{"compound": "Mg5Pd2", "space_group": "P63/mmc", "method": "DFT-r2SCAN", "bulk elastic modulus [GPa]": 67}
{"compound": "Mg2Hg", "space_group": "Pnma", "method": "DFT-PBEsol", "bulk elastic modulus [GPa]": 50}